First-principles data

AuPt [R-3m] by HSE06 → volume 16.2 Å3/atom
Zn4SSe3 [P3m1], -0.5% biaxial strain in the (0001) plane by PET-OMAD-S (machine-learned potential) → E_strained − E_unstrained 0.441 meV per atom, mean biaxial stress (tension positive) -0.660 GPa
AlGa2Sb2As [Imm2] by r2SCAN → harmonic average of the effective mass of holes over crystal directions 0.133 m_0
SnLi2Cs2O4 [C2/m] by PBEsol → low-frequency dielectric constant 13.5
Tl2CuAgS4 [I-4] by r2SCAN (remark: metallic, and in good metals electrons carry most of the heat; the lattice part leaves out scattering by electrons, so may be too high) → lowest zone-center optical phonon frequency (negative if imaginary) 43.41 cm⁻¹, direction-averaged lattice contribution to the thermal conductivity at 300 K 2.553 W m-1 K-1, in-plane (⊥ c) lattice thermal conductivity at 300 K 2.611 W m-1 K-1, c-axis lattice thermal conductivity at 300 K 2.435 W m-1 K-1, isotropic average of the lattice thermal conductivity tensor at 300 K in the absence of isotopic disorder 2.558 W m-1 K-1
CdZn3Se2Te2 [R3m] by PBEsol (remark: without LO-TO splitting) → highest optical phonon frequency at Γ 222 cm⁻¹
CoFe2 [P-3m1], +3% biaxial strain in the (0001) plane, other dimensions held by r2SCAN (remark: without LO-TO splitting) → highest optical phonon frequency at Γ 290 cm⁻¹
AuRb2F5 [P4/mmm] by r2SCAN (remark: without LO-TO splitting) → highest optical phonon frequency at Γ 560 cm⁻¹
LiSrCuF6 [P312], +2.25% uniaxial strain along [1-100] by PBEsol → lowest zone-center optical phonon frequency (negative if imaginary) 82.11 cm⁻¹
Hg5S4Se [I4/mmm] by PBEsol → compression modulus 79 GPa
GaCdCsCl6 [P312] by MS-B86bl → calculated smallest direct gap 3.974 eV
PbSi3CGe3 [Pmm2] by HSE06 (remark: without LO-TO splitting) → highest optical phonon frequency at Γ 763 cm⁻¹
GaLa2MgN [P4/mmm] by AM05 (remark: without LO-TO splitting) → highest optical phonon frequency at Γ 474 cm⁻¹
Zr2HfN [P63/mmc] by MS-PBEl → volume 17.8 Å3/atom
SrAg2GaSn [I4mm] by PBEsol → compression modulus 62 GPa
Ge3Bi2SeTe5 [R3m] by HSE06 (remark: doubtful: it includes the strain energy of another functional's geometry) → formation energy -0.11 eV/atom
Ge2Si [Imm2], -4.5% uniaxial strain along [001] by optB88-vdW → volume 22.4 Å3/atom
CaAg2S2 [P-3m1] by PET-MAD-S 1.6 (machine-learned potential) → compression modulus 61 GPa
Al2Cu2Ti [I4/mmm] by LDA+SOC → DOS near EF (about ±0.2 eV) 0.620 states/eV per atom, largest local spin magnetic moment μ_spin 0.018 μ_B
defect chalcopyrite Ga2MnS4, +3% biaxial strain in the (001) plane by r2SCAN+rVV10 → net magnetization 0.71 μB per atom
Rb3OI [Pm-3m] by revTPSS → formation energy -1.25 eV/atom
SnGaK [P63/mmc] by HSE12s → calculated band gap 0.53 eV
LiScBaSSe2 [Cmcm], +1% biaxial strain in the (100) plane by r2SCAN → low-frequency dielectric constant 17.8
tetragonal MoBaO4 by DD-r2SCANH → calculated band gap 6.84 eV [lab value: optical gap 4.3 eV (scheelite, powder, solid-state synthesis at 900 C, crystallite size 154 nm, UV-Vis absorption)]
C11b MoGe2, -1.2% uniaxial strain along [100] by MS-PBEl → DOS near EF (about ±0.2 eV) 0.192 states/eV per atom, avg. Fermi velocity vF 4.081 10⁵ m/s, E_strained − E_unstrained 2.085 meV per atom, uniaxial stress (tension positive) -3.512 GPa
Mn2VNb [Fm-3m], on the lattice of NbVMo2 by r2SCAN (remark: doubtful) → mean nearest-neighbour distance 2.723 Å, average distance from the Mn site to its 8 nearest neighbors 2.723 Å
Ag2Sc3Mg [P4/mmm], on the lattice of MgSc3Pd2 by MS1 → calculated band gap 0.00 eV
Tl3VSeS3 [R3m] by r2SCAN → mean electronic dielectric constant ε∞ 7.399, zero-frequency electronic refractive index (directional average) 2.720
MgCd2Zn2O5 [Imm2] by PBEsol → formation energy -1.50 eV/atom
TiAg3F7 [Cm], on the lattice of Ag3HfF7 by HSE06 → calculated smallest direct gap 4.097 eV
Ni6Ge2Si [P-62m] by PBEsol → intrinsic resistivity at 300 K 17.3 uOhm cm
BeMgZn2S4 [P-42m], -0.5% biaxial strain in the (100) plane by HSE06 → calculated smallest direct gap 4.131 eV